DFT results

Compound  Symmetry  Case  Functional  Remark  Result
SrRhTeO6(0001) slab  P312  terminated by a half layer of Sr, with 3 O beneath, from the bulk band edges  r²SCAN  -  electron affinity χ 3.13 eV
Sc0.5Hf0.5Ru  Pm-3m  random alloy  r²SCAN  -  volume per atom 16.5 Å³/atom
zinc monoxide  -  silicon interstitial migration, q = +4  HSE  this method missed its lab check  diffusion barrier in the (0 0 1) plane 2.38 eV
Y2Fe2O7  Fd-3m  -  r²SCAN  -  net spin moment 0.73 μB per atom